ordered Mo0.25W0.75GeSi [I4mm], substitutional indium on the silicon site (In_Si) (next to 5 Ge, 1 Mo and 4 W), 25% In-doped; PBE; mean density of states in a window of roughly ±0.4 eV centred on EF: 0.281 states/eV per atom